First-principles data

formula & case & theory & remark & nuclear quadrupole coupling constant C_Q of ¹⁷O [MHz] \\
\hline
amorphous InGaZnO4 (cooled at 270 K/ps) & O atom (bonded to 2 In, 1 Ga and 1 Zn at 1.99 to 2.20 Å), defect-free, quenched sample 8 & HSE06 on r2SCAN geometries & such values missed their lab check; a learned potential made the glass & -2.69 \\